Computed values

Compound	Symmetry	Theory	Result
SnBr3	R-3	r²SCAN+D3(BJ)	average volume per atom 39.5 Å³ per atom
Sc6Te2S	C2/m	LDA	electronic density of states near the Fermi level (within about 0.2 eV) 0.799 states/eV per atom